We ran HISS + transition-state theory with a kT/h prefactor on a near-interface Ge dangling-bond defect backed by one Ge and two Si at SiO₂ on relaxed Si₀.₅Ge₀.₅(001) (0.5 Å into the Si0.5Ge0.5 from interface 2, total charge 0, reaction: Ge-H + NH3 → Ge-NH2 + H2) (remark: one path at one site in one model; the bonds that change differ from those named; an end point may not be fully relaxed; not checked against measurements) and found that its log10 of the zero-point-corrected forward rate per second (at 125 °C) is -5.9, its log10 of the zero-point-corrected forward rate per second (at 400 °C) is 2.0, its log10 of the zero-point-corrected reverse rate per second (at 125 °C) is 8.9 and its log10 of the zero-point-corrected reverse rate per second (at 400 °C) is 10.8.
When the reaction B-N + H2S → B-SH + H-N of one molecule with one B-N bond in a-BN (sp²) (one bond chosen for a low-lying TS, d(B–N) = 1.41 Å, ∠B–N–B = 112° and 123° from this bond, 3 N on the attacked B, 3 B on the leaving N) is calculated with r²SCAN on r²SCAN+rVV10 geometries (remark: barely checked against measurements; the glass is a bond-switching model; other bonds change too; probably about 0.2 eV too low, to judge by coupled cluster on molecules; the highest of 2 saddles; the attacked bond doesn't fully break), the transition-state energy (relative to the free gas and the empty glass) is 0.68 eV and the activation barrier (from the molecule's lowest state beside the bond) is 0.77 eV.
We ran r²SCAN + T-matrix and Boltzmann transport on an Al interstitial defect in β-Ga₂O₃ (charge state +3, free-carrier scattering neglected, defect concentration 1 × 10²⁰ cm⁻³, directionally averaged) (remark: this method missed its lab check on dopants that give free carriers; the defect's scattering is probably a little low) and found that its lattice thermal conductivity at 300 K (free paths limited by boundaries to 20 nm) is 4.47 W/(m K), its lattice thermal conductivity at 300 K (free paths limited by boundaries to 100 nm) is 6.57 W/(m K) and its lattice thermal conductivity at 300 K (free paths limited by boundaries to 1000 nm) is 9.85 W/(m K).
We ran DFT-r2SCAN on a pair of substitutional Ti and S atoms on the Mo sublattice of cubic Mo [Im3̄m] (108-site supercell, pair separation 4.30 Å, lattice-site separation 4.46 Å, 2 common host neighbors) and found that its change in the relaxation volume on pairing is 0.1 Å³, its largest displacement of a host atom is 0.04 Å, its Bader charge of Ti is 1.22 e, its shortest Ti-Mo distance is 2.74 Å, its displacement of Ti off the lattice site is 0.01 Å and its Bader charge of S is -1.04 e.
When a 4-atom Al cluster on bare TiC(100) (lowest heaped or upright form) is calculated with r²SCAN+rVV10, the shortest Al-Al distance within the cluster is 2.57 Å, the shortest distance to a surface C atom is 1.96 Å, the net Bader charge on the cluster is 2.22 e, the net Hirshfeld spin moment on the cluster is 0.3 μB and the adhesion energy against the free cluster frozen in this shape (positive if bound) is 7.09 eV.
When the reaction Al(Me-amd)I* → AlI* + Me-amd* on Al/Cu-terminated θ-CuAl2(101) (Me-amd: N,N'-dimethylacetamidinate) is calculated with rev-vdW-DF2 (remark: this method puts whole depositions too far uphill), the reaction energy (each species adsorbed separately) is 0.27 eV.
When the gas-phase silylation Sc(Me-amd)3 + SiH4 → Sc(Me-amd)2(SiH3) + HMe-amd (HMe-amd: N,N'-dimethylacetamidine, Me-amd: N,N'-dimethylacetamidinate) is calculated with PW6B95-D3(BJ)//ωB97X-D3(BJ) (remark: not checked against measurements; the saddle lies below the separated products), the activation enthalpy at 298 K (from separated reactants, singlet path) is 90.3 kJ/mol.
We ran DFT-PBEsol on the band of the Ir-C stretch of CH3 bonded to Ir (one mode per cell) at the reacting site after the step SiMe3* → SiMe2* + Me* (earlier: SiMe3(NMe2) dissociates at its bond to NMe2) on adsorbate-free Ir(111) (in-plane cell area of 1.0 nm²) (remark: not checked against measurements; the product may have lower forms) and found that its infrared intensity (per cell, field normal to the surface) is 0.1 km/mol.
We ran HSE06 on r²SCAN geometries on the Fd-3m germanium host with cadmium impurities at 3.12% occupancy of the Ge site (1.4×10²¹ cm⁻³) (periodic dopants in the neutral charge state, undoped r2SCAN lattice vectors, spin-orbit effects omitted, bottom of the conduction band taken at L) (remark: not checked against measurements) and found that its energy of the conduction valley at Γ relative to the band edge (undoped host) is -0.047 eV, its change on doping in the energy of the conduction valley at Γ relative to the band edge is 0.010 eV, its energy of the conduction valley at 0.81 of the way from Γ to X relative to the band edge (undoped host) is 0.323 eV and its change on doping in the energy of the conduction valley at 0.81 of the way from Γ to X relative to the band edge is 0.000 eV.
We ran transition-state theory with Eckart tunneling on CCSD(T)//ωB97X-D3(BJ) on the gas-phase protolysis WCl5F + HF → WCl4F2 + HCl (remark: the same calculation in ωB97M-V missed its lab check on rates; its basis overbinds saddles with such heavy atoms, so the barrier is probably too low) and found that its log10 of the rate constant in cm³ molecule⁻¹ s⁻¹ (100 °C, high-pressure limit) is -25.0, its log10 of the rate constant in cm³ molecule⁻¹ s⁻¹ (200 °C, high-pressure limit) is -22.5, its log10 of the rate constant in cm³ molecule⁻¹ s⁻¹ (300 °C, high-pressure limit) is -20.9 and its log10 of the rate constant in cm³ molecule⁻¹ s⁻¹ (400 °C, high-pressure limit) is -19.7.
We ran r²SCAN+rVV10 on the band of the rock of CH3 bonded to N (mixed with the antisymmetric deformation of CH3 bonded to N; the highest in wavenumber of 3 such; 3 modes per cell) at the reacting site after the step Ge-O-H* + Hf(NMe2)4 → Ge-O-Hf(NMe2)3* + HNMe2 (earlier: GeCl4 binds at O-H and loses Cl as HCl, then H2O replaces the grafted group's Cl with OH, releasing HCl (three times)) on hydroxylated (101) face of α-cristobalite SiO₂ with 4.9 OH nm⁻² present as single silanols (in-plane cell area of 1.6 nm²) (remark: such values missed their lab check in r2SCAN+rVV10; the product may have lower forms) and found that its harmonic wavenumber of the band's lowest mode is 1259 cm-1, its harmonic wavenumber of the band's highest mode is 1280 cm-1, its harmonic wavenumber (as seen by a field normal to the surface) is 1261 cm-1 and its harmonic wavenumber (as seen by a field parallel to the surface) is 1276 cm-1.
We ran ωB97X-D3(BJ) on the InH₂F + SiH₄ → InH₃ + SiH₃F TS (ligand exchange, gas phase) (singlet PES) and found that its magnitude of the imaginary frequency is 287 cm-1, its In-Si distance (additional bond between the two reactants) is 3.00 Å, its In-Si Mayer bond order (additional bond between the two reactants) is 0.18 and its total Hirshfeld charge on the first reactant's atoms is 0.07 e.
When a F dopant on a C site paired with a Ti dopant on a Si site in 4H-SiC (most stable geometry for each charge state) is calculated with DFT-HSE06 (remark: not checked against measurements), the transition level above the valence band top at a hydrostatic volume change of -1.5% (+3/+1) is 1.027 eV, the transition level above the valence band top at a hydrostatic volume change of +1.5% (+3/+1) is 1.042 eV, the transition level above the valence band top at -2% biaxial strain in the (001) plane (+3/+1) is 0.879 eV, the transition level above the valence band top at +2% biaxial strain in the (001) plane (+3/+1) is 1.020 eV, the transition level above the valence band top at -1% strain under uniaxial stress along [100] in the most favourable orientation (+3/+1) is 0.946 eV and the transition level above the valence band top at +1% strain under uniaxial stress along [100] in the most favourable orientation (+3/+1) is 1.010 eV.
We ran r²SCAN with semicore states on an O atom (bonded to 2 Ga and 1 Zn at 1.84 to 2.02 Å) in amorphous Ga-Zn oxide (Ga:Zn = 2:1) (defect-free, quenched sample 6) (remark: such values missed their lab check; a learned potential made the glass) and found that its quadrupole coupling C_Q of ¹⁷O is 4.99 MHz.
When an N atom (in C6H18N3V; bonded to 2 C and V; one of 3 alike) of the adsorbed product of the step Si-H* + V(NMe2)4 → Si-V(NMe2)3* + HNMe2 on 2×1-reconstructed Si(100) slab with both atoms of every dimer singly H-terminated (surface coverage 0.85 nm⁻²) is calculated with r²SCAN ΔSCF on r²SCAN+rVV10 geometries (remark: its lab check passed, but had no case like this; the product may have lower forms), the core-level N 1s binding energy (from the vacuum level of the adsorbate-free surface, calibrated to one measured line) is 402.65 eV.
We ran r²SCAN+rVV10//rev-vdW-DF2 on the reaction CH3OH* → CH3* + OH* on Rh(111) precovered with 1.9 (MeCp) per nm² (in-plane cell area 1.57 nm²) (remark: not checked against measurements; the slab's lower magnetic state isn't used) and found that its reaction energy (each species adsorbed separately) is -0.40 eV.
We ran LAK on r²SCAN geometries on an O atom (bonded to 1 In, 1 Ga and 2 Zn; to 1 In, 1 Ga and 1 Zn without the defect; 2.69 Å from the defect) at interstitial H (charge -1; as a hydroxyl; nearest metals Ga at 2.3 Å, Zn at 2.6 Å, Ga at 2.6 Å, In at 2.8 Å and In at 2.8 Å) in a-InGaZnO (In:Ga:Zn = 2:1:3) (remark: such values missed their lab check; a learned potential made the glass; metals trap two of the electrons, and in HSE06 such forms are almost never as stable as charge +1; includes a lasting rearrangement of the glass; the sign means little, as η is near 1) and found that its quadrupole coupling C_Q of ¹⁷O is 2.47 MHz.
We ran DFT-r2SCAN on an O atom (bonded to 1 In and 2 Ga; 3.27 Å from the defect) at an O vacancy with one H 2.1 Å away (charge -1; as H on metal; the missing O was bonded to 3 Ga; the metals nearest to the vacant site are Ga at 1.7 Å, In at 1.7 Å, Ga at 2.7 Å, Ga at 3.3 Å and Ga at 3.4 Å) in amorphous indium gallium oxide with an atomic In:Ga ratio of 1:1 (remark: such values missed their lab check; a learned potential made the glass; metals trap two of the electrons, and in HSE06 such forms are almost never as stable as charge +1; includes a lasting rearrangement of the glass) and found that its quadrupole coupling C_Q of ¹⁷O is 4.86 MHz and its field-gradient asymmetry η is 0.53.
We ran HSE06 on r²SCAN geometries on an O atom (bonded to 2 In and 1 Ga; 3.34 Å from the defect) at interstitial H (charge -1; as H on metal; nearest metals Zn at 1.6 Å, Zn at 1.8 Å, In at 2.6 Å, Ga at 3.1 Å and Ga at 3.4 Å) in amorphous In-Ga-Zn oxide (In:Ga:Zn = 2:3:1) (remark: such values missed their lab check; a learned potential made the glass; usually not the lowest form at this charge; includes a lasting rearrangement of the glass) and found that its quadrupole coupling C_Q of ¹⁷O is 6.07 MHz.
When a C atom (in C5H4N; bonded to H and 2 C; 3.1 Å above the adsorbate-free surface's top heavy atom; one of 2 alike) of reacted pyridine (split into C5H4N (on O and Pt) and H (on Pt)) on Pt(111) with a quarter monolayer of O adsorbed at fcc hollows in a (2×2) pattern (surface coverage 0.94 nm⁻²) is calculated with r²SCAN ΔSCF on r²SCAN+rVV10 geometries (remark: not checked against measurements; other products may be lower), the core-level C 1s binding-energy shift (relative to C bonded to H and 2 C in gaseous pyridine, the lower in binding energy of 2 such, after adding the adsorbate-free surface's work function) is -0.99 eV, the initial-state part of the C 1s shift (relative to C bonded to H and 2 C in gaseous pyridine, the lower in binding energy of 2 such, after adding the adsorbate-free surface's work function) is 1.01 eV and the final-state (screening) part of the C 1s shift (relative to C bonded to H and 2 C in gaseous pyridine, the lower in binding energy of 2 such, after adding the adsorbate-free surface's work function) is -2.00 eV.
We ran binary-encounter-Bethe (BEB) theory on G0W0 levels//ωB97X-D3(BJ) on gaseous MgCp(CF3) (name: (cyclopentadienyl)(trifluoromethyl)magnesium) (remark: this method missed its lab check) and found that its peak total electron-impact ionization cross section is 18.7 Å².
When the reaction of HF with Cd(OH)(H₂O)₂–SH (model compound for CdS) that cleaves the Cd–S linkage in aqueous solution (3 additional explicit H₂O, etchant at 1 mol L⁻¹, path starting with binding of the new group at the metal center) is calculated with B3LYP-D4/C-PCM (remark: this method missed its lab check; the metal has fewer neighbors than in many solids, so may react far more easily than its film; the metal may hold too few waters; ωB97M-V's barriers on metals are below measured ones), the Gibbs energy rise at 25 °C (between the two points that set ωB97M-V's barrier) is 62.9 kJ/mol.
When N on O's site near the interface of amorphous HfO2 on amorphous InGaZn4O7 (1.9 Å into the amorphous InGaZn4O7 from interface 2, at a site bonded to 1 Ga + 1 In + 2 Zn) is calculated with DFT-HSE06 (remark: one site in one model; a metastable level; includes a wider rearrangement of the stack; not converged with the cell's size; this method missed its lab check; includes rebonding), the mass-weighted displacement ΔQ between the charge states (+1/0) is 31.8 amu^½ Å.
We ran HSE06 ΔSCF on r²SCAN geometries on an O atom (neighbours Ga at 2.07 Å (which has 4 O), In at 2.16 Å (4 O), In at 2.18 Å (5 O), Zn at 2.18 Å (5 O); 2.15 Å from the defect) at an O vacancy (charge 0; the missing O was bonded to 2 In and 1 Ga; nearest metals In at 1.6 Å, Ga at 1.7 Å, In at 2.4 Å, Zn at 3.3 Å and In at 3.6 Å) in amorphous In-Ga-Zn oxide (In:Ga:Zn = 5:1:6) (remark: not checked against measurements; a learned potential made the glass; it may ionize in a larger cell) and found that its core-level O 1s binding-energy shift (relative to its element's mean in the defect-free film) is 0.30 eV.
We ran DFT-r2SCAN on Al vacancy decorated with 3 H atoms near the amorphous Al₂O₃/amorphous InGaZnO₄ interface (1.8 Å into the a-Al₂O₃ from interface 1) (remark: one site in one model; not checked against measurements) and found that its binding energy (positive if bound) relative to 3 free H atoms (charge 0 before and after) is 15.38 eV and its binding energy (positive if bound) relative to 3 free H atoms (Fermi level at the VBM of amorphous InGaZnO4) is 15.38 eV.
We ran HSE06 on r²SCAN geometries on an O atom (bonded to 3 In and 1 Ga; to 2 In and 1 Ga without the defect; 2.79 Å from the defect) at interstitial H (charge -1; as a hydroxyl; nearest metals Ga at 2.3 Å, Zn at 2.5 Å, In at 2.6 Å, In at 2.8 Å and Zn at 2.8 Å) in a-InGaZnO (In:Ga:Zn = 3:1:2) (remark: such values missed their lab check; a learned potential made the glass; it may ionize in a larger cell; metals trap two of the electrons, and in HSE06 such forms are almost never as stable as charge +1) and found that its quadrupole coupling C_Q of ¹⁷O is -3.06 MHz.
When a surface O atom (bonded to H and 2 Zn; accepting an H bond from O; 0.2 Å above the adsorbate-free surface's top heavy atom) beside the adsorbed product of the step O-H* + SnMe(NMe2)3 → O-SnMe(NMe2)2* + HNMe2 on hydroxylated wurtzite ZnO(0001), with 5.6 bridging OH per nm² (coverage 0.92 per nm²) is calculated with r²SCAN+rVV10 (remark: the slab has an unscreened polarization field; the product may have lower forms), the bond length O-H is 0.96 Å, the shortest bond length O-Zn is 2.07 Å, the longest bond length O-Zn is 2.09 Å and the hydrogen-bond length from H to its acceptor (accepted from O) is 2.00 Å.
When gaseous MoCl2(NCMe) (name: (acetonitrile)dichloromolybdenum) is calculated with ωB97M-V//ωB97X-D3(BJ) (remark: not checked against measurements; a ground state's spin is unsure; the ion may have a lower form), the adiabatic electron affinity is 1.80 eV.
When one O atom on free-standing graphene with a divacancy whose 4 rim atoms are replaced by O (at the point of landing) is calculated with r²SCAN+rVV10, the distance from the sheet's mid-plane is 1.42 Å, the Bader charge of O is -0.88 e, the magnetic moment in the PAW sphere of O is 0.00 μB, the shortest distance from the guest O to the sheet's C is 1.45 Å, the largest displacement of an atom of the sheet is 0.28 Å and the net spin moment is 0.00 μB.
We ran RPBE//rev-vdW-DF2 on the reaction AlH2(hfac)* → AlH(hfac)* + H* on Cu(111) (hfac: hexafluoroacetylacetonate) (remark: this method puts whole depositions too far uphill; a bond is so stretched that an adsorbate may be little more than its pieces) and found that its reaction energy (each species adsorbed separately) is -0.31 eV.
When a Si atom (bonded to 1 H at 1.80 Å and 4 C at 1.89 to 1.93 Å; bonded to the added H; 5.3 Å into the 4H-SiC from the interface) at interstitial H (charge -1; 6.8 Å into the 4H-SiC from the interface) in a stack of nitrided SiO2 on 4H-SiC(11-20) is calculated with r²SCAN ΔSCF on HSE06 geometries (remark: atoms' shifts narrowly missed their lab check; one small model of the interface; the frozen core made Si's shifts 12% too large in test molecules), the core-level Si 2p binding-energy shift (relative to the mean line inside the 4H-SiC without the defect) is -0.65 eV.
We ran ωB97M-V//ωB97X-D3(BJ) on the gas-phase dissociative ionization e⁻ + RuH(hfac)(CO)2 → RuH(hfac)(CO) + CO⁺ + 2 e⁻ (hfac: hexafluoroacetylacetonato) (remark: not checked against measurements) and found that its thermochemical threshold energy at 0 K is 16.38 eV.